First-principles data

Mn3Pd2Te8 (C2/m) by r2SCAN+rVV10 => sizes of spin moments (with spin-orbit coupling, Te) 0.13 μB
BaRh2GeAs (I4mm) by r2SCAN meta-GGA (remark: metallic, and in good metals electrons carry most of the heat) => bulk over shear modulus 1.87, longitudinal sound speed 4.21 km/s, transverse sound speed 2.35 km/s, mean sound speed 2.62 km/s, Debye temperature 280 K, minimum lattice thermal conductivity 0.64 W/(m K)
K2Co(SeO3)2 (C2/m) by r2SCAN+U => elastic constant (C11) 135 GPa, elastic constant (C12) 50.1 GPa, elastic constant (C13) 24.7 GPa, elastic constant (C22) 143 GPa, elastic constant (C23) 24.6 GPa, elastic constant (C33) 88.7 GPa
NaBrO2·3H2O (P-1) by r2SCAN+rVV10 => hole mass (at 6° from the normal to the ac plane) 3.1 m_e, hole mass (at 4° from [10−1]) 6.2 m_e, hole mass (at 24° from [101]) 15 m_e